Calculated properties

Task: estimate the r2SCAN result for Cu1 In2 Li1 S4 (I-4).
Answer: computed band gap 1.12 eV